First-principles data

DFT (PBE) run on PbRu2Pu3 [P4/mmm] finished: volume = 22.3 Å³/atom
r2SCAN fit to orders, Monte Carlo run on InFeSr2O5 [Ima2], transition: Néel finished: Néel temperature by the fit to orders = 48 K